DFT results

Task: estimate the r2SCAN+rVV10 result for an m-Hf0.5Zr0.5O2 (011) slab in vacuum (P21/c, 8 cation layers) (Hf and Zr planes interleaved one by one, +3% applied biaxial strain, both faces bare) (remark: not checked against measurements).
Answer: mean M–(μ_2-O) bond distance on the face with the higher vacuum energy level 1.97 Å, mean Bader charge qB of oxygen with 2 cation neighbours at the face where the vacuum level is higher -1.21 e, mean M–(μ_3-O) bond distance on the face with the higher vacuum energy level 2.14 Å and mean Bader charge qB of oxygen with 3 cation neighbours at the face where the vacuum level is higher -1.33 e